Q: What does HISS give for CaRuPb2O6 (space group R3) (R3 order with 43% unlike pairs) (remark: doubtful: it includes the strain energy of another functional's geometry)?
A: The energy measured from that of the R-3 ordering with an unlike-pair fraction of 57% is 1.091 meV/atom.